{"formula": "amorphous phase of In-Ga-Zn-O with 5:1:3 cation stoichiometry", "case": "O atom (neighbours Zn at 2.08 Å (which has 4 O), In at 2.14 Å (5 O), In at 2.15 Å (5 O), In at 2.28 Å (6 O); 2.69 Å from the defect) at an O vacancy (charge 0; the missing O was bonded to 2 In and 2 Zn; nearest metals In at 1.4 Å, Zn at 1.8 Å, Zn at 2.6 Å, In at 2.6 Å and Zn at 3.1 Å), broadening = 1 eV, energy calibrated to expt. ZnO peak", "xc": "r2SCAN with a full core hole", "remark": "not checked against measurements; a learned potential made the glass", "peak cross-section of the O K-edge absorption (1st of 3 peaks) [Mb]": 0.81, "peak cross-section of the O K-edge absorption (2nd of 3 peaks) [Mb]": 0.91, "peak cross-section of the O K-edge absorption (3rd of 3 peaks) [Mb]": 0.62}
{"formula": "amorphous indium zinc oxide with an atomic In:Zn ratio of 1:3", "case": "O atom (bonded to 4 Zn; 2.91 Å from the defect) at interstitial H (charge +1; as a hydroxyl; nearest metals Zn at 2.3 Å, Zn at 2.3 Å, Zn at 2.5 Å, Zn at 2.5 Å and In at 2.6 Å)", "xc": "HSE06 on r2SCAN geometries", "remark": "such values missed their lab check; a learned potential made the glass", "quadrupole coupling C_Q of ¹⁷O [MHz]": 5.62}
{"formula": "Al7InN8", "sg": "No. 8", "case": "Mn-on-Al substitution (Mn_{Al}), ordered alloy, Wyckoff position 4b, coordinated by 4 N at an average distance of 1.90 Å", "xc": "DD-RSH-CAM", "remark": "a charge may not be stable; this method missed its lab check", "highest stable charge [e]": 2}
{"formula": "fluorinated w-ZnO(10-10) (11.9 F/nm²)", "case": "ligand transfer F* + HI → I* + HF, which hands I to a top Zn atom (originally bonded to 4 F and 1 O), A = 1.34 nm² per surface cell", "xc": "RPBE//r2SCAN+rVV10", "remark": "not checked against measurements; the surface is metastable, as it has a lower form", "adsorption energy before reaction (negative if bound) [eV]": 0.34, "reaction energy (from the separated reactants to the separated products) [eV]": -0.60, "reaction energy (from the separated reactants to the adsorbed products, before desorption) [eV]": -0.33, "desorption energy of the gaseous product [eV]": -0.27}
{"formula": "monoclinic HfO2", "sg": "P21/c", "case": "interstitial H, charge 0, spin 1/2, about C1 symmetry, nucleus: O with 4 Hf at 2.14 to 2.26 Å, 2.47 Å from the atom with the most spin", "xc": "r2SCAN on HSE06 geometries", "remark": "this charge is never the stable one; the sign means little, as η is near 1", "quadrupole coupling eQVzz/h of ¹⁷O [MHz]": 0.67}
{"formula": "Si dangling bond with two Si back bonds and one O back bond near the Si(001)/Al2O3 interface after H addition", "case": "0.6 Å into the silicon from its upper (001) interface with Al2O3 (interface 1)", "xc": "DFT (r2SCAN)", "remark": "one site in one model; a lower structure may be missing; the same calculation in HSE06 missed its lab check", "binding energy (positive if bound) relative to interstitial H 7.9 Å into the Si (Fermi level at the VBM of Si) [eV]": 1.85, "binding energy (positive if bound) relative to interstitial H 7.9 Å into the Si (Fermi level at mid-gap of Si) [eV]": 2.56, "binding energy (positive if bound) relative to interstitial H 7.9 Å into the Si (Fermi level at the CBM of Si) [eV]": 2.44}
{"formula": "As-doped 4H-SiC (P6₃mc, 1.0×10²¹ cm⁻³, 2.08% of C sites substituted)", "case": "neutral dopant in a periodic supercell, hexagonal site with 4 Si neighbors, undoped r2SCAN lattice parameters, 3m site symmetry, without SOC", "xc": "TASK on r2SCAN geometries", "remark": "not checked against measurements; another form is close in energy, and other methods may prefer it", "Fermi level above the conduction band edge (undoped host with as many electrons in jellium) [eV]": 0.382}
{"formula": "HCN adsorbed on Ir(111) precovered with 6.8 CN per nm²", "case": "1.03 nm² cell", "xc": "rev-vdW-DF2", "remark": "this method missed its lab check on clean surfaces; the search may have missed a lower arrangement of the layer", "adsorption energy (negative if bound) [eV]": -1.41, "change in adsorption energy from the clean surface (positive if weaker) [eV]": 0.00}
{"formula": "substitutional chlorine impurity (Cl_O) in low-density (4.75 g cm⁻³) amorphous InGaZnO4", "case": "O site originally coordinated by Ga (1.80 Å) and two Zn (1.91 and 2.10 Å)", "xc": "DD-PBE0", "remark": "a learned potential made the glass; not checked against measurements; one site in one model", "transition level below conduction band (+1/-1) [eV]": 0.20}
{"formula": "a-Al2O3 slab with 7.2 surface OH per nm²", "case": "inhibitor layer of butylsilane (bound by SiH3(nBu) + H* → SiC4H11* + H2), slab cell with a surface area of 1.11 nm²", "xc": "optB88-vdW//r2SCAN+rVV10", "remark": "r2SCAN+rVV10 missed its lab check on layers' densities and losses; one patch of a glass that a learned potential made; sensitive to the site; the slab has a lower form", "reaction energy per added molecule (from 0 to 0.9 per nm²) [eV]": -1.66, "reaction energy per added molecule (from 0.9 to 1.8 per nm²) [eV]": -1.77, "reaction energy per added molecule (from 1.8 to 2.7 per nm²) [eV]": -1.34, "reaction energy per added molecule (from 2.7 to 3.6 per nm²) [eV]": -1.34}
{"formula": "Ru(acac)3 adsorbed on Mo(110), with half a layer of O in threefold hollows (2×1)", "case": "undissociated, 0.55 molecules/nm²", "xc": "r2SCAN+rVV10", "remark": "partly dissociated, with a bond stretched by over 18%", "net Bader charge on the adsorbate [e]": -0.06, "work function change on adsorption [eV]": -1.42, "magnitude of the adsorbate's Hirshfeld spin moment [μB]": 0.86}
{"formula": "gaseous SiH2(C2H4)⁺", "case": "doublet, cation of: (ethylene)dihydridosilicon", "xc": "ωB97X-D3(BJ)", "zero-point energy [eV]": 1.889}